- AgCu₂Al [Cmmm, orthorhombic]: MS2 (remark: doubtful: it includes the strain energy of another functional's geometry) heat of formation -0.07 eV atom⁻¹
- Pb2ZnReO6 [Fm-3m]: PBEsol (remark: doubtful) heat of formation -1.39 eV atom⁻¹
- Ti₂V₂GeSi [P4mm, tetragonal]: r²SCAN heat of formation -0.68 eV atom⁻¹
- Hg₃S₂Se [P3m1, trigonal]: MACE-MPA-0 (machine-learned potential) heat of formation -0.16 eV atom⁻¹
- Na₃Li₃Sb₂ [P3m1, trigonal]: revPBE (remark: doubtful: it includes the strain energy of another functional's geometry) heat of formation -0.47 eV atom⁻¹
- CrNbHfN3 [P3m1]: r²SCAN (remark: not the ground state; doubtful: it includes the strain energy of another functional's geometry) heat of formation -1.24 eV atom⁻¹
- HfZrO4 [P-4m2]: r²SCAN heat of formation -3.83 eV atom⁻¹
- KNaTa2S6 [P4/mmm]: r²SCAN heat of formation -1.12 eV atom⁻¹
- IrRuNiAl₃ [P3m1, trigonal]: PBEsol heat of formation -0.78 eV atom⁻¹
- MgSnO₃ [I4/mcm, tetragonal]: PBEsol heat of formation -1.83 eV atom⁻¹
- Ge₂SbInTe₅ [P3m1, trigonal]: PET-OMAD-S (machine-learned potential) (remark: doubtful: it includes the strain energy of another functional's geometry) heat of formation -0.12 eV atom⁻¹
- Bi₂SSeTe [R3m, rhombohedral], R3m ordered phase, 50% dissimilar pairs: LDA (remark: doubtful: it includes the strain energy of another functional's geometry) heat of formation -0.35 eV atom⁻¹
- ReSSe [R3m, rhombohedral]: PBE (remark: doubtful: it includes the strain energy of another functional's geometry) heat of formation -0.17 eV atom⁻¹
- RuCu₃Al₈ [C222, orthorhombic]: PET-MAD-S 1.6 (machine-learned potential) heat of formation -0.24 eV atom⁻¹
- Pb₂HfTiS₆ [Pmm2, orthorhombic]: r²SCAN (remark: doubtful: it includes the strain energy of another functional's geometry) heat of formation -1.14 eV atom⁻¹
- Pb₂ZrSnO₆ [Fm-3m, cubic]: r²SCAN heat of formation -2.17 eV atom⁻¹